First-principles data

We ran DFT (r2SCAN) on cleavage through a sheet of interstitial H in the (110) plane of InP (indium monophosphide) (No. 216) (2.03 H per nm² or 1 per 2 primitive cells of the plane, neutral cell, cut between atomic planes 2.09 Å apart, with In and P outermost on both sides, with H on the relaxed surface after cleaving) (remark: may be a surface state) and found that its ionization potential (IP) of the highest occupied state for the H-decorated surface is 4.36 eV.
When the (110) face of CdSe (cadmium(II) selenide) (No. 216) (19.5 Å slab, relaxed in the 1×1 cell, cut between atomic planes 2.17 Å apart, with Cd and Se outermost on both sides) is calculated with DFT (r2SCAN) (remark: may be a surface state), the ionization energy from the highest occupied level is 5.98 eV.
When the (100) face of CaF2 (calcium difluoride) (No. 225) (fluorite-type structure, 16.3 Å slab, relaxed in the 1×1 cell, a cut that shares one atomic plane's atoms between the two sides, with F outermost on both sides) is calculated with DFT (r2SCAN) (remark: may depend on the slab's thickness; may be a surface state), the ionization energy from the highest occupied level is 9.02 eV.